Cd$_3$Zn$_2$S$_3$Se$_2$ (space group Imm2, orthorhombic), neutral cadmium vacancy (next to 2 S and 2 Se), 30-atom cell, from the pure elements by DFT (LDA) (remark: doubtful: it includes the strain energy of another functional's geometry) => E$_{form}$ 3.35 eV
Pt$_2$Al$_3$, thin film exposing the (11$\bar{2}$0) face, about 8 Å thick, with Cu for the outermost Al by DFT-PBEsol => mean density of states in a window of roughly ±0.2 eV centred on E$_F$ 0.434 states/eV per atom
KAgO$_2$ (space group Cmcm, orthorhombic) by DFT-r2SCAN => shear modulus (VRH average) 16.47 GPa, isotropic Young's modulus in the Voigt–Reuss–Hill (VRH) scheme 42.85 GPa, VRH Poisson's ratio 0.301, polycrystalline P-wave velocity 3.809 km s⁻¹, transverse elastic wave velocity in the polycrystal 2.033 km s⁻¹, Debye characteristic temperature from elastic data 255.0 K
CoNi$_2$Zn (space group I4/mmm, tetragonal), (100) face, 7.1 Å film by HSE12 => calculated band-gap energy 0.00 eV